Computed values

| formula | symmetry | system | theory | remark | average Fermi velocity [10⁵ m/s] |
|---|---|---|---|---|---|
| tetragonal Li2AgZn | P4/mmm, no. 123 | P = 6 GPa | r²SCAN+rVV10 | doubtful | 9.480 |
| Ag2ZnSn | Cmmm | - | BEEF-vdW | doubtful | 9.916 |